DFT results

| Crystal | Symmetry | System | Functional | Remark | Result |
|---|---|---|---|---|---|
| solid Al(C9H19N)(C3HF6O)3 (C9H19N has SMILES CC1(C)CCCC(C)(C)N1, C3HF6O has SMILES [O-]C(C(F)(F)F)C(F)(F)F) | - | molecular crystal, space group P21/c, 4 formula units per primitive cell, hypothetical packing copied from the In analogue | rev-vdW-DF2 | - | crystal density 1.726 g/cm3; lattice parameter along the unique axis 10.996 Å |
| lone manganese adatom on suspended monolayer graphene with a subnanometre one-ring pore (six C atoms removed) whose 6 edge atoms are each capped by one fluorine atom | - | where it lands, in a periodic sheet of 72 atoms | r2SCAN+rVV10 | - | WF, atom side 4.12 eV |
| the gas-phase dissociation PtBr(CO) → Pt(CO) + Br | - | - | ωB97M-V//ωB97X-D3(BJ) | not checked against measurements | BDE(0 K) 2.74 eV |
| Mo adatom at a close-packed W(110) step | - | - | RPBE | - | adatom energy at the step bottom relative to the terrace -0.342 eV |
| InGaZnO₄ quenched into the amorphous state at 270 K ps⁻¹ | - | Zn atom (bonded to 4 O; 4.00 Å from the defect) at an O vacancy holding one H (charge -1; as H on metal; the missing O was bonded to 1 In, 1 Ga and 2 Zn; nearest metals Ga at 1.9 Å, Zn at 2.4 Å, Zn at 2.5 Å, In at 2.9 Å and Ga at 3.4 Å) | HSE06 on r2SCAN geometries | such values missed their lab check; a learned potential made the glass; it may ionize in a larger cell; metals trap two of the electrons, and in HSE06 such forms are almost never as stable as charge +1 | zinc-67 quadrupolar coupling C_Q -29.1 MHz |
| Pb segregated to a substitutional site at the Σ5 (210)[001] STGB in fcc Al | - | one Pb atom per 0.18 nm² of boundary, pulled along its normal at 0 K with the lateral lattice held, 32-site bicrystal 4.0 Å across at its narrowest with boundaries 15 Å apart, strain counted from the clean bicrystal's length, tension positive | DFT-PBEsol | - | tensile stress at 18% strain 6.4 GPa |
| amorphous Al2O3 with 7.2 OH per nm² | - | reaction TiCl4 → TiCl3* + Cl*, 1.11 nm² cell, gas at 10 Pa | transition-state theory on HSE06-D3(BJ)//r2SCAN+rVV10 | r2SCAN+rVV10 missed its lab check on sticking probabilities; an unconfirmed saddle; one patch of a glass that a learned potential made; other bonds change too; the product can fall back, so it assumes a further step that takes 1 s; the saddle may be that of another motion; the slab has a lower form; with estimated vibrations | base-10 logarithm of the per-site net rate in s⁻¹ at 150 °C, assuming no competing reactions -3.7; base-10 logarithm of the per-site net rate in s⁻¹ at 250 °C, assuming no competing reactions -3.0; base-10 logarithm of the per-site net rate in s⁻¹ at 350 °C, assuming no competing reactions -3.1; base-10 logarithm of the per-site net rate in s⁻¹ at 450 °C, assuming no competing reactions -4.5 |
| (0001)-oriented β-Si₃N₄ covered by NH₂ and NH species at respective areal densities of 6.0 and 6.0 per nm² | - | etch step (*N)2(*NH)SiF + H2S(g) → (*N)2SiF(SH)···*NH2 (H2S adding across the Si-N back bond (to *NH)), 1.50 nm² cell | r2SCAN+rVV10 | not checked against measurements | pre-reaction adsorption energy (negative = favorable) -0.31 eV; product energy minus the sum of the isolated reactant energies 0.97 eV |
| amorphous In-Ga-Zn oxide (In:Ga:Zn = 1:3:2) | - | Ga atom (bonded to 4 O; 3.58 Å from the defect) at interstitial H (charge +1; as a hydroxyl; nearest metals Ga at 2.5 Å, Zn at 2.7 Å, In at 2.8 Å, Ga at 3.4 Å and Ga at 3.4 Å) | HSE06 on r2SCAN geometries | such values missed their lab check; a learned potential made the glass | NQCC C_Q for Ga-71 21.5 MHz |
| the gas-phase ligand exchange WF6 + TiCl4 → WClF5 + TiCl3F | - | - | ωB97M-V//ωB97X-D3(BJ) | not checked against measurements | ΔH_rxn at 298 K 15.0 kJ mol⁻¹; Gibbs free energy of reaction at 100 °C and 1 bar 5.1 kJ mol⁻¹; Gibbs free energy of reaction at 200 °C and 1 bar 2.3 kJ mol⁻¹; Gibbs free energy of reaction at 300 °C and 1 bar -0.4 kJ mol⁻¹; Gibbs free energy of reaction at 400 °C and 1 bar -3.2 kJ mol⁻¹ |
| rutile tin dioxide | P4₂/mnm | point defect Ti_Sn, charge +1, spin 1/2, about C2v symmetry, nucleus: O with 2 Sn at 2.20 Å and 1 Ti at 2.21 Å, with the most spin | r2SCAN on HSE06 geometries | in a test radical the isotropic part was over 25% off the all-electron value | ¹⁷O hyperfine coupling (Axx + Ayy + Azz)/3 -80.4 MHz; electron–nuclear dipolar coupling constant T for ¹⁷O (A∥ = A_iso + 2T) -101 MHz |
| hydroxylated α-cristobalite SiO₂(101) surface with a single-silanol density of 4.9 OH/nm² | - | etch step (*CH2)(*O)2SiF + H2O(g) → (*O)2SiF(OH) + *CH3 (H2O breaking the Si-C back bond; CH2 in place of one of the site's O neighbours), 1.63 nm² cell | r2SCAN+rVV10 | - | equilibrium length of the newly formed Si-O bond in the optimized product structure 1.61 Å; equilibrium length of the newly formed C-H bond in the optimized product structure 1.08 Å |
| decomposition of adsorbed CCHC(O)CCHC to adsorbed CCHC(C)O and adsorbed CHC on the Mo(110) surface | - | - | rev-vdW-DF2 | - | stretched C–C distance of the dissociating bond in the transition state 1.94 Å; imaginary frequency of the transition state (magnitude, rigid slab) 247 cm^-1; net Bader charge of the adsorbate at the transition state -3.20 e; ZPE correction to the forward barrier -0.07 eV |
| single Mo atom on a pristine 2D GaS sheet, one monolayer thick and freestanding | - | at the transition state for passing through | r2SCAN+rVV10 | the spin state depends on the k-mesh; the top is a crossing of two electronic states; the highest hop lies on one face, not in the crossing | Hirshfeld spin moment of Mo 3.79 μB; net magnetic moment (spin) 4 μB |
| Ti replacing Al at the coincidence interface of NiAl(110) with O-terminated α-quartz SiO₂(0001) | - | substituting on the most compressed Al site, one solute atom per 1.74 nm², matched at 15:8 surface cells, rotated by 30°, SiO2 strained by 2.9% and 0.8% | DFT (r2SCAN) | not checked against measurements; an idealized interface, with no sites tried inside the SiO2; the partner has distorted | segregation energy relative to a substitutional site in bulk NiAl (negative = favorable segregation) -0.72 eV |
| reaction H2* + Cl* → HCl* + H* on Al-terminated θ-CuAl2(001) precovered with 9.6 Cl per nm² | - | 1.46 nm² cell | RPBE//rev-vdW-DF2 | the surface itself rearranges; an adsorbed state may be short-lived; the layer has a lower arrangement that the search missed; the barrier may be too high, as the path starts above the reactants' lowest state; may include a further rebuilding of the surface | activation energy Ea (reference: reactants adsorbed separately) 1.74 eV |
| In₂O₃ with an amorphous structure | - | O atom (bonded to 3 In; 2.86 Å from the defect) at interstitial H (charge -1; as a hydroxyl; nearest metals In at 2.6 Å, In at 2.6 Å, In at 2.8 Å, In at 2.9 Å and In at 3.0 Å) | LAK on r2SCAN geometries | such values missed their lab check; a learned potential made the glass; it may ionize in a larger cell; metals trap two of the electrons, and in HSE06 such forms are almost never as stable as charge +1; includes a lasting rearrangement of the glass | ¹⁷O quadrupole coupling C_Q (eQV_zz/h) 5.28 MHz |
| aqueous Ge-Si scission with the HF/H₃O⁺ pair as the etchant (Ge(SiH₃)(OH)₂-SiH₃ cluster for SiGe) | - | 3 further explicit waters, etchant at 1 mol/L, its parts already together, associative path | r2SCAN-D4/SMD//B3LYP-D4 | this method missed its lab check; ωB97M-V's barriers for Ge and SiGe are far above those from measured etch rates | activation free energy at 25 °C (largest rise from the reactants or any earlier minimum) 157.3 kJ mol⁻¹; log10 of the per-bond transition state theory rate in s⁻¹ at 25 °C with 1 M preformed etchant complex -14.8 |
| silicon | Fd3̄m | under a constant hydrostatic pressure of 4 GPa, in shear on (111) along [11-2], other stresses relaxed, stress and strain counted from the hydrostatic state | DFT (r2SCAN) | - | Cauchy shear stress at 1.4% shear strain 0.84 GPa; Cauchy shear stress at 3.5% shear strain 2.05 GPa; Cauchy shear stress at 7% shear strain 3.87 GPa; Cauchy shear stress at 10.5% shear strain 5.36 GPa; Cauchy shear stress at 14% shear strain 6.46 GPa; Cauchy shear stress at 17.5% shear strain 7.26 GPa |
| gas-phase DI channel e⁻ + ReOF → 2e⁻ + ReF⁺ + O | - | - | ωB97M-V//ωB97X-D3(BJ) | not checked against measurements | thermochemical threshold Eth(0 K) 14.88 eV |
| amorphous InGaZnO_x (In/Ga/Zn molar ratio 2/2/1) | - | H atom (of a hydroxyl; nearest O at 0.995 and 1.62 Å; its O has Zn at 1.91 Å (which has 4 O), Ga at 1.98 Å (5 O), Zn at 2.46 Å (5 O)) at interstitial H (charge -1; as a hydroxyl; nearest metals Zn at 2.3 Å, Zn at 2.4 Å, Ga at 2.7 Å, Zn at 2.7 Å and Ga at 2.7 Å) | LAK on r2SCAN geometries | such values missed their lab check, which had only other elements; a learned potential made the glass; the structure isn't a minimum in HSE06; metals trap two of the electrons, and in HSE06 such forms are almost never as stable as charge +1 | ²H NMR quadrupolar coupling parameter C_Q 0.193 MHz; electric field gradient asymmetry parameter 0.07 |
| clean Ru(0001) surface after uptake of 1.3 Cl atoms/nm² | - | 0.76 nm² cell | r2SCAN+rVV10 | - | avg. Bader charge of Cl(ads) (fcc hollow, bound to 3 Ru) -0.49 e; mean bond length d_Cl–Ru of an fcc-site Cl adatom bonded to 3 Ru 2.477 Å |
| Ga₂O₃ with an amorphous structure | - | O atom (bonded to 3 Ga; 2.76 Å from the defect) at an O vacancy holding one H (charge +1; as H on metal; the missing O was bonded to 4 Ga; nearest metals Ga at 1.8 Å, Ga at 2.1 Å, Ga at 2.2 Å, Ga at 2.3 Å and Ga at 3.4 Å) | DFT (r2SCAN) | not checked against measurements; a learned potential made the glass; without the cell's charged background, about 0.2 eV higher per unit of positive charge; with the core hole its sign may differ | initial-state O 1s binding energy relative to the average for oxygen in the defect-free film 0.25 eV; initial-state O 1s core-level binding energy shift relative to the same atom in the defect-free structure -0.06 eV |
| monoclinic P21/c ZrO₂ | - | clamped to the polar phase's (001) plane at +3% biaxial strain, in its own lowest orientation | DFT (LDA) | not checked against measurements | film energy relative to the polar orthorhombic phase (Pca2_1) film -107.1 meV per formula unit |